First-principles data

1. CdMnS2 (Cm), biaxially strained by +0.5% in the (100) plane: DFT (PBEsol) largest spin moment on one atom 4.094 μB, energy relative to the unstrained cell 0.293 meV/atom, mean in-plane stress, positive in tension 0.473 GPa